First-principles data

KYZn₂Sb₂ (Pmm2, #25), P = 3 GPa by PBE => average volume per atom 24.6 A^3/atom